manganese cobalt silicide MnCoSi₂ [C2/m, monoclinic]
functional: HSE
DOS near EF (about ±0.4 eV): 0.156 states/eV per atom
G_VRH: 112.5 GPa
polycrystalline Young's modulus (Hill): 295.3 GPa
ν_VRH: 0.312
longitudinal wave velocity of the polycrystalline aggregate: 7.702 km s⁻¹
transverse wave speed cT in a polycrystalline solid: 4.024 km s⁻¹

Co₄SiGe [Pmn2₁, orthorhombic]
functional: DFT-LDA
remark: doubtful: it includes the strain energy of another functional's geometry
ΔEf: -0.42 eV per atom

Au₄Ag₃Al intermetallic [P4/mmm, tetragonal], (110) slab, 8.4 Å film
functional: PET-OMat-S (machine-learned potential)
E_surf: 0.78 J m-2

UNi4Zn [F-43m], Ga substituting for Zn, 1 in 4
functional: GGA-PBEsol
DOS near EF (about ±0.4 eV): 1.470 states/eV per atom

α-WC, zirconium at the tungsten position, 1 in 18
functional: HSE
DOS near EF (about ±0.4 eV): 0.187 states/eV per atom

IrCoGa₂ intermetallic [P4/mmm, tetragonal], (110) slab, 4.2 Å film
functional: GGA-PBEsol
DOS near EF (about ±0.2 eV): 1.157 states/eV per atom
DOS spin polarization near EF: -54.30 %
maximum local spin moment: 1.220 μB

NbCu2, (110) film, about 10 Å thick ({100} on the underlying cubic axes)
functional: GGA-PBEsol
DOS near EF (about ±0.2 eV): 0.735 states/eV per atom

manganese iron gallium nitride Mn₆FeGaN₂ [Fm3̄m, cubic], neutral gallium on the iron site, 40-atom cell
functional: PBEsol+DMFT
maximum long-time d-shell magnetic moment in the paramagnetic phase: 2.953 μB
maximum equal-time d-shell moment: 3.278 μB

LaCuAuGe2 [I-4m2], (100) surface, 4.3 Å film
functional: TM
remark: doubtful: it includes the strain energy of another functional's geometry
E_surf: 1.38 J m-2

Nb₂Ru₃Al intermetallic [P4/mmm, tetragonal], (101) slab, 11.7 Å film
functional: vdW-DF
E_vac − EF: 3.33 eV

InSiTe3 [P-31m], sheet, 2 layers
functional: PBEsol+D3(BJ)
electron affinity: 4.33 eV

magnesium nickel phosphide MgNiP [P6₃/mmc, hexagonal], boron at the phosphorus position, 1 in 8
functional: r²SCAN
unit-cell edge length a: 3.693 angstrom
lattice constant c: 7.378 angstrom
average distance from the impurity site to the 3 nearest atoms: 1.983 angstrom
relative variation of the volume per atom: -2.175 %